Computed values

Mg₃O₈Sn₅ (P4mm, no. 99) / GW (G0W0 from r²SCAN) / calculated E_gap 1.8 eV
Lu2NbVO8 (I-4m2) / HSE06+BSE (remark: doubtful) / binding energy E_b of the lowest-energy direct exciton 1.585 eV / spectral position of the lowest-energy bright exciton 4.038 eV
RuAl2 (Fddd), In substituting for Al, 1 in 32 / vdW-DF3-opt2 (remark: doubtful: it includes the strain energy of another functional's geometry) / energy of substitution 1.7 eV
KGeO6I (P312), neutral I-on-Ge antisite, 54-atom cell / r²SCAN / mean outward relaxation of the nearest neighbours around the defect 0.182 Å / greatest distance moved by any host atom 0.186 Å
CGe₃Si₂ (P3m1, no. 156), Si(Ge)× center (next to 1 C), 54-site supercell / BEEF-vdW / DOS within ~0.4 eV of E_F 0.097 states/eV per atom
Cu₃MnPd₄ (P4/mmm, no. 123), Ni(Cu) center (site 2 of 3), 1/12 substitution / r²SCAN (remark: not the ground state) / energy of substitution 0.5 eV
AgI₆Na₂Y (R3, no. 146) / GGA-PBEsol / calculated widest DOS gap near the Fermi level E_F 2.945 eV / calculated energy gap between occupied and unoccupied states 2.945 eV
In₃La₃Rh₂ (P31m, no. 157), La(In)× center, 24-site supercell / r²SCAN / DOS within ~0.4 eV of E_F 0.700 states/eV per atom
GeO₈Zr₃ (I4̄2m, no. 121) / HSE / a-axis length 5.000 Å / lattice constant c 10.46 Å; vs measured: a = 5.005, c = 10.55 Å (neutron diffraction)
barium silicide (P6/mmm, no. 191) / r²SCAN+SOC / DOS within ~0.4 eV of E_F 0.526 states/eV per atom
FeGa₃Nb₂ (P6₃/mmc, no. 194), (101̄0) slab, 13.1 Å thick layer / GGA-PBEsol / DOS within ~0.2 eV of E_F 0.641 states/eV per atom / spin polarisation near the Fermi level -9.28 % / largest local magnetic moment (spin contribution) 1.274 Bohr magnetons
AlAu₃In (P2₁/m, no. 11), (010) slab, 4.3 Å thick layer / r²SCAN / WF 4.4 eV
ZrSnO4 (I-4m2), (100) surface, 7.9 Å film / GGA-PBEsol / electron affinity χ 4.2 eV
Hf₂Sn (I4/mcm, no. 140) / PET-OMAD-S (machine-learned potential) / enthalpy of formation -0.4 eV/atom
In₂N₃Sc (Immm, no. 71), (010) slab, 7.0 Å thick layer / SCAN+rVV10 / calculated minimum direct energy gap 0.867 eV
TaRh3, (111) film, about 11 Å thick / r²SCAN / DOS within ~0.2 eV of E_F 0.787 states/eV per atom
OZnZr₃ (Cmcm, no. 63), (110) slab, 9.7 Å thick layer / HSE03 / calculated E_gap 0.0 eV
FeSb₃Zr₅ (P6₃/mcm, no. 193), Co(Fe) center, 1/4 substitution / HSE (remark: doubtful) / cell spin magnetic moment 7.936 Bohr magnetons
Sr2SbSnP (P21/m), (010) surface, 4.4 Å film / HISS / ionization potential (IP) 4.4 eV
GaInSb₂ (Pmc2₁, no. 26), (110) slab, 7.7 Å thick layer / GGA-PBEsol / ionization potential (IP) 4.6 eV
Bi₂Sb₄SeTe₈ (Cm, no. 8) / PET-OMat-S+D3(BJ) (machine-learned potential) (remark: without LO-TO splitting) / highest-frequency Γ mode without LO–TO splitting 161 cm⁻¹
LiTlZnSe2 (C2/m), (010) surface, 8.3 Å film / GGA-PBEsol / electron affinity χ 3.1 eV
MgAlInSnO6 (R3) / OFR2 / enthalpy of formation -2.3 eV/atom
AuSb₂Sn (Cmmm, no. 65) / PET-OMat-S (machine-learned potential) / enthalpy of formation 0.0 eV/atom
BiMg₃Rh₃ (R3̄m, no. 166), As(Bi) center, 1/4 substitution / TM / DOS within ~0.4 eV of E_F 0.433 states/eV per atom
WRuNiSi3 (R3m) / MACE-MPA-0 (machine-learned potential) / C44 40.26 GPa / ν (Hill average) 0.395 / polycrystalline longitudinal elastic wave velocity v_l 5.144 km s⁻¹ / polycrystalline shear wave velocity 2.142 km s⁻¹ / θ_D^el 292.6 K
Co₆Fe₅Ga (Immm, no. 71), Fe(Co)× center (next to 6 Co, 6 Fe and 2 Ga), 24-atom host supercell, chemical potentials taken from the elemental phases / r²SCAN+rVV10 (remark: doubtful: it includes the strain energy of another functional's geometry) / energy of formation 0.5 eV
Ge₃O₄Sn (P1, no. 1) / rev-vdW-DF2 / enthalpy of formation -1.4 eV/atom
TaV2Pt (Ama2) / SCAN+rVV10 (remark: doubtful: it includes the strain energy of another functional's geometry) / ΔE_mix vs. Pm3̄n V₃Pt and Pm3̄n Ta₃Pt 27.32 meV/atom
Y8InSe4 (I4/m) / HSE / DOS within ~0.4 eV of E_F 0.484 states/eV per atom
Ti2ZnAl (P4/mmm) / r²SCAN+D3(BJ) / DOS within ~0.4 eV of E_F 0.861 states/eV per atom
CSi7 (P-4m2), neutral C vacancy, 32-atom cell / GGA-PBEsol / DOS within ~0.4 eV of E_F 0.116 states/eV per atom